Computed values

Q: What does PBEsol give for the band of the antisymmetric Si-N stretch of NH bonded to two Si (one mode per cell) at the reacting site after the step N-H* + SiMe3(NMe2) → N-SiMe3* + HNMe2 on dimerized Si(100)-(2×1) slab with one Si–NH2 and one Si–H bond per dimer (all Si–NH2 on the same side of the row) (in-plane cell area of 1.2 nm²) (remark: the product may have lower forms)?
A: The average bond length for the stretching mode is 1.738 Å.